{"formula": "ordered ZnGe0.5Si0.5As2", "sg": "I-4", "xc": "r²SCAN", "electronic permittivity by r2SCAN": 12.01}
{"formula": "KAuO2 (potassium aurate)", "sg": "Cmcm", "xc": "G0W0 with spin-orbit coupling", "theoretical band gap [eV]": 4.0}